Task: estimate the r²SCAN result for ErRh2Si2 (I4/mmm).
Answer: temperature coefficient of resistivity at 300 K 0.39 % per K, volume resistivity at 77 K 2.4 micro-ohm cm, 300 K resistivity of a 8 nm line along the most conductive of the three axes 23 micro-ohm cm, current-weighted electron mean free path at 300 K 9.6 nm, Drude relaxation time at 300 K 14 fs and electronic heat conductivity λ_e at 300 K by the Wiedemann–Franz–Lorenz law 40 W m⁻¹ K⁻¹